DFT results

* Li8Cu3ZnGe4 (P-43m): r²SCAN+rVV10 mass per unit volume 4.79 g cm⁻³, formation energy with respect to competing phases 0 meV/atom, energy of cohesion 3.04 eV per atom, density of states at the Fermi energy 0.24 per eV per atom
* Mg2IrTcO6 (P-1): r2SCAN meta-GGA volume 10.5 Å^3/atom
* WOF2 (I4/m), temperature: 300: Boltzmann equation in r²SCAN+U r2SCAN+U average phonon linewidth-to-frequency ratio at room temperature 2.3 %, wave-like tunneling fraction of the lattice thermal conductivity at room temperature from the Boltzmann transport equation with r2SCAN+U 3.42 %
* Sc6O5N (01-12) (P-3m1): r2SCAN meta-GGA work function Φ 2.24 eV
* rubidium bismuth molybdate (RbBiMo2O8) (P2_1/c), (010) slab, another cut: r2SCAN meta-GGA specific surface energy 0.32 J/m2
* francium hydride (FrH) (Pm-3m): r2SCAN meta-GGA enthalpy of formation -0.16 eV per atom
* TiGe7O16 (Cmmm): HSE06 hybrid DFT calculated electronic band gap 3.91 eV
* LiCu3 (Pm-3m): r2SCAN meta-GGA mass per unit volume 7.11 g cm⁻³, formation energy with respect to competing phases 27 meV/atom, energy of cohesion 3.32 eV per atom, density of states at the Fermi energy 0.30 per eV per atom
* Ca6Ta7N14 (0001) (R-3): r2SCAN meta-GGA work function Φ 3.10 eV
* germanium monosulfide (GeS) (C2/m): r²SCAN+D4 bulk modulus B_0 27 GPa; vs observed: GeS (alpha-SnS type, Pnma): bulk modulus 40.7 GPa
* KCu2ScB2S6 (P-3), gap: HSE06, wavelength: 589, thickness: 500: r²SCAN with independent particles and HSE06's gap, at long wavelengths independent-particle refractive index in the long-wavelength limit 2.25, Δn(ω→0) in the IPA 0.397
* strontium metaborate (SrB2O4) (Pbcn): r2SCAN meta-GGA (remark: without LO-TO splitting) highest Γ-point phonon frequency 1594 cm⁻¹
* Ac8Sn4O3 (Pmm2): r2SCAN meta-GGA volume 31.7 Å^3/atom
* aluminum vanadate (AlVO4) (P2/c): DD-RSH-CAM calculated smallest vertical gap relative to the band gap E_g, both from DD-RSH-CAM 0.06 eV
* Bi2TeS2 (Pnma): r2SCAN meta-GGA volume 29.4 Å^3/atom
* Zn3BeAl8O16 (P-4m2): an optimally tuned hybrid with spin-orbit coupling calculated electronic band gap 8.06 eV
* MgCdZn2P4 (P21): r2SCAN meta-GGA enthalpy of formation -0.29 eV per atom
* BaYAlTiO6 (Cm): r2SCAN meta-GGA mass per unit volume 5.74 g cm⁻³, formation energy with respect to competing phases 85 meV/atom, energy of cohesion 6.59 eV per atom
* Se8S (P1): r2SCAN meta-GGA enthalpy of formation 0.01 eV per atom
* MgAl2GeAs4 (I-4): r²SCANh static dielectric constant κ 10.9
* In2SiCl6 (Fm-3m): r²SCAN+rVV10 volume 24.3 Å^3/atom
* NaAs (P4/mmm): r2SCAN meta-GGA smallest principal plasma frequency ħω_p 2.74 eV, ω_p,mid/ω_p,max (principal values) 1, solar absorptance of a flat surface 27 %, visible light transmission (VLT) at 10 nm film thickness 66 %, −ε′/ε″ (555 nm) 12.96, R at 555 nm 70 %
* Li4ZnGa2 (10-11) (R-3m): r2SCAN meta-GGA work function Φ 2.75 eV
* indium monoselenide (InSe) (Cc), (010) slab: r2SCAN meta-GGA specific surface energy 0.33 J/m2
* Ti3TaFe2NiIrAs4 (Pmm2): r2SCAN meta-GGA enthalpy of formation -0.69 eV per atom
* HfTi3Ir4GeSb3 (R3m), spin-orbit: if heavy: the Boltzmann equation for a metal (r²SCAN, scaled by Ziman's formula, with PBEsol's spin-orbit correction) ρ_ph(77 K) from Ziman's formula (r2SCAN, with any SOC correction) 23.43 μΩ·cm
* K2BiSc5Te10 (C2/m), temperature: 300: Boltzmann equation in PET-MAD, on a structure that the potential relaxed and DFT didn't mean phonon thermal conductivity κ_ph at room temperature from the Peierls-Boltzmann equation with a learned interatomic potential 1.01 W/m-K, largest eigenvalue of the κ_l tensor at room temperature (MLIP + BTE) 1.66 W/m-K, lattice contribution to the thermal conductivity at room temperature, minimized over direction (Boltzmann equation, ML interatomic potential) 0.45 W/m-K, max-to-min anisotropy ratio of the phonon thermal conductivity at room temperature from BTE calculations with a machine-learned force field 3.67, isotopically pure mean κ_L at room temperature (MLIP, BTE) 1.02 W/m-K, phonon ⟨Γ/ω⟩ at room temperature (MLIP, BTE) 2.68 %
* AlGe8Sb (010) (Imm2): r²SCAN+rVV10 specific surface energy 1.14 J/m2
* RbTlZnSiTe4 (11-1) (C2/c): r2SCAN meta-GGA specific surface energy 0.14 J/m2
* DyAl2C2 (P-3m1): r2SCAN meta-GGA bulk modulus B_0 162 GPa
* YNb3O6 (R32): HSE06 hybrid DFT calculated min. direct gap 2.33 eV, bandgap calculated with spin–orbit coupling (SOC) 2.05 eV
* Cs4Mg3Br2Cl8 (Cmce): HSE06 hybrid DFT calculated min. direct gap 5.97 eV, bandgap calculated with spin–orbit coupling (SOC) 5.86 eV